First-principles data

1. NiCu2Ru (P4/mmm): DFT-PBE (remark: doubtful) average Fermi velocity 2.149 10⁵ m/s